Calculated properties

Crystal  Symmetry  System  Method  Remark  Distance from the Au atom to its nearest neighbour, C (charge +2) [Å]  Displacement of the Au atom from the lattice site (charge +2) [Å]  Distance from the Au atom to its nearest neighbour, N (charge 0) [Å]  Displacement of the Au atom from the lattice site (charge 0) [Å]  Distance from the Au atom to its nearest neighbour, N (charge -1) [Å]  Displacement of the Au atom from the lattice site (charge -1) [Å]
Si2CN4  Aea2  Au on Si's site  r²SCAN  this charge state isn't settled  1.94  1.13  2.01  0.51  2.00  0.58